First-principles data

compound, system, theory, remark, solute segregation energy from its most stable site in bulk Cu to the most favourable segregation site (negative for exothermic segregation) [eV]
Al at the Σ9 (111)/(-1-15)[1-10] asymmetric tilt grain boundary in fcc Cu, solute coverage of 1.0 nm⁻², DFT-PBEsol, the same calculation in r2SCAN missed its lab check; a lower structure may exist, -0.18